Simulation summary

With HSE06, we obtain for Tl2PbMo2O8 (R-3m) a theoretical energy gap of 4.18 eV.
With r2SCAN, we obtain for Ta2MnFe3 (P63/mmc) a bulk modulus B_0 of 182 GPa.
Calculations on the (110) surface of Mn2FeAl3 (P4/mmm) with r2SCAN yield an E_surf of 1.76 J/m2.
Calculations on Pd13Te2 (P-1) with r2SCAN yield a volume per atom of 15.8 Å³/atom.
With r2SCAN, we obtain for Ca2Si5N8 (Cc) a ρ_calc of 3.07 g/cm3, a signed distance to the hull of all other phases (positive above) of -38 meV atom⁻¹ and an E_coh per atom of 5.79 eV atom⁻¹.
With HSE06, we obtain for Ag2CdSnSeS3 (Cm) a theoretical smallest direct band-gap energy E_g,dir of 1.16 eV, a theoretical band gap including spin-orbit coupling of 1.15 eV, a ρ_calc of 5.04 g/cm3 and a signed distance to the hull of all other phases (positive above) of 9 meV atom⁻¹.
With HSE06, we obtain for zinc-blende beryllium selenide (F-43m) a theoretical smallest direct band-gap energy E_g,dir of 5.43 eV and a ρ_calc of 4.28 g/cm3. Experiment gives BeSe (F-43m) a smallest direct gap of 5.5 eV (zincblende, direct gap at zone centre) and a density of 4.315 g/cm³ (sphalerite).
Calculations on the (112) surface of Te3Se (C2/m) with r2SCAN+rVV10 (remark: perhaps lowered by a distortion) yield an E_surf of 0.26 J/m2.
With HSE06, we obtain for AgAsO2 (Pbca) a volume per atom of 19.0 Å³/atom.
With r2SCAN, we obtain for a (12-32)-oriented surface of Mg2Ni3Si Laves phase (NM calculation) an E_surf of 1.99 J/m2.
With r2SCAN+U, we obtain for La2MnTiO6 (P21/c) a ρ_calc of 6.19 g/cm3 and a signed distance to the hull of all other phases (positive above) of -24 meV atom⁻¹.
Calculations on Nd5Ge3C (P-31m) with r2SCAN yield a ρ_calc of 6.75 g/cm3 and a DOS at E_F of 0.592 per eV per atom.
Calculations on a (001)-oriented surface of Sc2Hf2N3 (C2/m) with BEEF-vdW, on RPBE's structures yield an adsorption energy ΔE_H calculated with the BEEF-vdW functional of -1.23 eV.
Calculations on a (121)-oriented surface of FeIr4 (I4/m) with r2SCAN+rVV10 yield an E_surf of 2.83 J/m2.
With r2SCAN+rVV10, we obtain for Hf5Pt (P4/mmm) a magnetic moment of 0.00 μB/atom.
Calculations on Pd7AgAs2 (I4/mmm) with r2SCAN yield an E_f of -0.28 eV atom⁻¹.